amorphous Si44O66 cell representing SiOₓ at x = 1.5, reaction Si-Si + HCl → Si-Cl + H-Si of one molecule with one Si-Si bond, at one 2.42 Å bond picked for a low product, with the attacked Si bonded to 2 O and 2 Si, and the leaving Si to 2 O and 2 Si at angles of 102°, 111° and 117° to the bond, at the transition state / r2SCAN+rVV10 (remark: the glass is a bond-switching model; other bonds change too; the highest of 3 saddles) / imaginary wavenumber with the rest of the glass held still 204 cm-1 / distance from the attacked Si to the leaving Si 3.46 Å / distance from the attacked Si to the molecule's Cl 2.08 Å / distance from the molecule's Cl to the transferred H 3.66 Å / distance from the leaving Si to the transferred H 1.84 Å